Calculated properties

formula; space group; system; method; remark; result
YAgAl2; C2/m; neutral Y vacancy (20-fold site), 36-atom cell; PBEsol; -; D(E) averaged from about 0.4 eV below to about 0.4 eV above E_F 0.543 states/eV per atom
CoAu3Cu2Sn6; C2/m; -; HISS; -; calculated energy gap 0.00 eV
InGa4BAs6; P-4m2; neutral As vacancy (next to 4 Ga), 24-atom cell, from the pure elements; PET-OMat-S (machine-learned potential); -; ΔE_f 2.67 eV
SrLaAg2Ge2; P-3m1; neutral La interstitial, 24-atom cell, from the pure elements; r2SCAN; doubtful: it includes the strain energy of another functional's geometry; ΔE_f 1.12 eV
Ca6ZnAl; I4/mmm; (100) surface, 10.5 Å film; HSEsol; -; calculated energy gap 0.00 eV
Au6Cu2Ga; #12; neutral Au_Ga defect, 36-atom cell, from the pure elements; HSE06; doubtful: it includes the strain energy of another functional's geometry; ΔE_f 0.50 eV
spinel ZnGa2O4; Fd-3m; Hf substituting for Zn, 1 in 8; PBEsol; doubtful; substitution energy E_sub -0.70 eV
ZnCoTe2O6; #14; -; rev-vdW-DF2; doubtful: it includes the strain energy of another functional's geometry; mixing energy relative to CoTeO3 and ZnTeO3 in the Pnma structure 1.477 meV/atom
Sr3Y2Pt4; C2/m; -; PET-OMAD-S (machine-learned potential); -; Debye temperature derived from elastic moduli 179.2 K
Ru2Si(010) slab; #62; 6.0 Å film; HSE06; doubtful: it includes the strain energy of another functional's geometry; E_surf 2.51 J m-2
NbV5W4; #123; -; PBEsol; -; D(E) averaged from about 0.2 eV below to about 0.2 eV above E_F 0.977 states/eV per atom
In2Al6As3Sb5; #160; Ge_Sb defect (site 5 of 5), 1 in 15; r2SCAN; -; "a 4.283 Å; lattice parameter c 84.61 Å; ⟨d⟩ from the doped site to its 4 NNs 2.471 Å; atomic volume change ΔΩ/Ω_0 -0.978 %"
Ba2CaF6(010) slab; #71; 5.9 Å film; optB88-vdW; -; calculated energy gap 5.45 eV
Ti5Ru4Pd; #123; neutral V_Pd defect, 40-atom cell, from the pure elements; PBEsol; -; ΔE_f 1.80 eV
Sc2Ag; #12; -; r2SCAN; -; calculated energy gap 0.00 eV
Co3Cu3S8; #166; neutral Cu_Co defect, 28-atom cell; SOGGA; -; D(E) averaged from about 0.4 eV below to about 0.4 eV above E_F 0.660 states/eV per atom
Ir7Pt; #225; neutral O_i defect, 32-atom cell, Pt-rich; HSE06; doubtful: it includes the strain energy of another functional's geometry; ΔE_f 2.49 eV
Y2Pd6B; #123; neutral V_Y defect, 36-atom cell, from the pure elements; PBEsol; -; ΔE_f 3.35 eV
SrFe2P4; #139; As_P defect, 1 in 16; SG4; doubtful: it includes the strain energy of another functional's geometry; substitution energy E_sub 0.77 eV
NiWO4 (nickel tungstate); #14; (001) surface, 7.5 Å film; r2SCAN; -; largest atomic spin magnetic moment 1.662 μ_B
K2TiF5(100) slab; #71; 8.0 Å film; r2SCAN; -; "mean nearest-neighbour (NN) spacing 2.106 Å; film thickness (nucleus to nucleus) 6.223 Å; shortest interatomic distance d_min 1.932 Å"
scheelite-type neodymium arsenate(001) slab; -; 5.7 Å film; PBEsol; -; "mean nearest-neighbour (NN) spacing 1.814 Å; film thickness (nucleus to nucleus) 4.645 Å; shortest interatomic distance d_min 1.689 Å"
Mg3Zn3S5Se; #8; -; PBEsol; without LO-TO splitting; highest optical phonon frequency at Γ 353 cm-1
Fe3RhPd2(100) slab; #65; 7.5 Å film; MACE-MPA-0 (machine-learned potential); -; E_surf 1.79 J m-2